First-principles data

Within DFT-PBEsol, the (110) surface of Na3LiWO5 [P-1] (8.7 Å film) is found to have a calculated minimum direct band gap of 3.457 eV.